DFT results

formula & system & method & remark & energy change on moving the solute from a substitutional site in bulk RuAl to the most stable segregation site [eV] \\
\hline
Co substituting for Ru at the Σ9 (221)[1-10] symmetric tilt grain boundary in CsCl-type RuAl & one solute atom per 0.80 nm² & RPBE & not checked against measurements & 0.15 \\